DFT results

- Cu$_4$IrCo$_3$Hf$_4$Sc$_4$ (#215): BEEF-vdW (remark: doubtful: it includes the strain energy of another functional's geometry) ΔE$_{mix}$ vs. F$\bar{4}$3m ScHfIrCu and F$\bar{4}$3m ScHfCoCu 1.494 meV/atom